Simulation summary

PBEsol run on N impurity at the Sigma 3 (112) symmetric tilt boundary about [11̄0] in bcc Mo, solute concentration at the boundary of 1 atom/0.73 nm² (remark: only its sign in r2SCAN was checked against measurements) finished: free-surface minus interface segregation energy per solute atom (Rice-Wang, negative = embrittling), with the most stable site on either fracture surface = -0.51 eV
r2SCAN run on Ta in fcc Cu at the Σ = 11 symmetric tilt boundary, GB plane (113), rotation axis [11̄0], solute concentration at the boundary of 1 atom/0.85 nm² (remark: only its sign was checked against measurements) finished: free-surface minus interface segregation energy per solute atom (Rice-Wang, negative = embrittling), with the most stable site on either fracture surface = -0.02 eV, ΔW_sep (solute at its lowest-energy fracture-surface site) = 0.00 J/m²